niobium silicide Nb2Si in I4/mcm | anisotropic Eliashberg theory in PBEsol | Tc (aniso. Eliashberg): 0.3 K
La3PbH in Pm-3m | anisotropic Eliashberg theory in PBEsol | Tc (aniso. Eliashberg): 13.1 K
intermetallic CdIn3 in Pm-3m | anisotropic Eliashberg theory in PBEsol | Tc (aniso. Eliashberg): 2.6 K
intermetallic Ba2Mg in I4/mmm | anisotropic Eliashberg theory in PBEsol | Tc (aniso. Eliashberg): 0.3 K
Hf2CN in R-3m | anisotropic Eliashberg theory in PBEsol | Tc (aniso. Eliashberg): 0.9 K
NaCl-type LuSe | anisotropic Eliashberg theory in PBEsol | Tc (aniso. Eliashberg): 5.1 K
lithium silver boride LiAgB2 in R3m | anisotropic Eliashberg theory in PBEsol | Tc (aniso. Eliashberg): 33.0 K
lithium yttrium palladium arsenide LiYPd2As2 in P63/mmc | anisotropic Eliashberg theory in PBEsol | Tc (aniso. Eliashberg): 2.3 K
CsCl-type TcTi | anisotropic Eliashberg theory in PBEsol | Tc (aniso. Eliashberg): 0.7 K
cobalt telluride CoTe2 in Pnnm | anisotropic Eliashberg theory in PBEsol | Tc (aniso. Eliashberg): 0.3 K
Sc3BSb in Pm-3m | anisotropic Eliashberg theory in PBEsol | Tc (aniso. Eliashberg): 0.0 K
LaBN in Cmcm | anisotropic Eliashberg theory in PBEsol | Tc (aniso. Eliashberg): 5.9 K
intermetallic Ba5Tl2In3Sn in P-6m2 | anisotropic Eliashberg theory in PBEsol | Tc (aniso. Eliashberg): 0.4 K
scandium ruthenium antimonide ScRuSb in F-43m | anisotropic Eliashberg theory in PBEsol | Tc (aniso. Eliashberg): 10.0 K
intermetallic AuBi in P63/mmc | anisotropic Eliashberg theory in PBEsol | Tc (aniso. Eliashberg): 1.2 K
intermetallic Li2ZnAl in F-43m | anisotropic Eliashberg theory in PBEsol | Tc (aniso. Eliashberg): 0.0 K
intermetallic La2NiPt in Amm2 | anisotropic Eliashberg theory in PBEsol | Tc (aniso. Eliashberg): 0.6 K
sodium tin antimonide NaSn2Sb2 in R-3m | anisotropic Eliashberg theory in PBEsol | Tc (aniso. Eliashberg): 3.7 K
intermetallic La4Th in R-3m | anisotropic Eliashberg theory in PBEsol | Tc (aniso. Eliashberg): 6.7 K
yttrium gallium iodide YGaI in P-3m1 | anisotropic Eliashberg theory in PBEsol | Tc (aniso. Eliashberg): 0.0 K
intermetallic Cu4CdIn in F-43m | anisotropic Eliashberg theory in PBEsol | Tc (aniso. Eliashberg): 0.2 K
intermetallic Hf2Nb5Ag in P4/mmm | anisotropic Eliashberg theory in PBEsol | Tc (aniso. Eliashberg): 7.4 K
CaF2-type Al2Pt | anisotropic Eliashberg theory in PBEsol | Tc (aniso. Eliashberg): 0.3 K [experiment: superconducting temperature 0.55 K]
PdAl in P213 | anisotropic Eliashberg theory in PBEsol | Tc (aniso. Eliashberg): 0.0 K